[PBE] orthorhombic Cs2SrPt2 (Ibam): formation energy = -0.2 eV per atom
[HSE06] rhombohedral TlLuYCl7 (R3): formation energy = -2.2 eV per atom
[r2SCAN] trigonal Li2CoO2 (P-3m1): formation energy = -1.6 eV per atom
[PBE] tetragonal Cs9GdTe8 (I-4): formation energy = -1.0 eV per atom